Calculated properties

amorphous Al2O3 surface at a coverage of 7.2 OH per nm², surface O atom (bonded to H and Al, and to Nb of the adsorbate; 0.5 Å below the adsorbate-free surface's top heavy atom) beside intact adsorbed NbCl5, coverage 0.90 per nm² by PBEsol ΔSCF on r2SCAN+rVV10 geometries (remark: its lab check passed, but had no case like this; one small patch, and a learned potential made the glass; the surface is metastable, as it has a lower form) → O 1s binding energy (referenced to the vacuum level of the adsorbate-free surface, calibrated to one measured line) 537.30 eV, O 1s relative binding energy (substrate line set to zero) 1.26 eV
hydroxylated α-cristobalite SiO2(101) (single silanols, 4.9 OH/nm²), O atom (in C3H11HfO3Si; bonded to Si and Hf) of the adsorbed product of the step Hf-O-H* + SiMe3(NMe2) → Hf-O-SiMe3* + HNMe2 (earlier: HfCl4 binds at O-H and loses Cl as HCl, then H2O replaces the grafted group's Cl with OH, releasing HCl (three times)), coverage 0.61 per nm² by HSE06 ΔSCF on r2SCAN+rVV10 geometries (remark: its lab check passed, but had no case like this; the product may have lower forms) → O 1s binding energy (referenced to the vacuum level of the adsorbate-free surface, calibrated to one measured line) 536.52 eV, O 1s relative binding energy (substrate line set to zero) -1.43 eV
hydroxylated m-HfO2(-111) with terminal and bridging OH coverages of 2.3 and 2.3 nm⁻², surface O atom (bonded to Hf, and to Hf of the adsorbate; level with the adsorbate-free surface's top heavy atom) beside the adsorbed product of the step O-H* + (O)2Hf(C5H5)(NMe2)* → (O)3Hf(C5H5)* + HNMe2 (earlier: HfCp(NMe2)3 binds at O-H and loses NMe2 as HNMe2, then the grafted group loses NMe2 as HNMe2 to another O-H), coverage 0.76 per nm² by HSE06 ΔSCF on r2SCAN+rVV10 geometries (remark: its lab check passed, but had no case like this; the product may have lower forms) → O 1s binding energy (referenced to the vacuum level of the adsorbate-free surface, calibrated to one measured line) 534.75 eV, O 1s relative binding energy (substrate line set to zero) -0.44 eV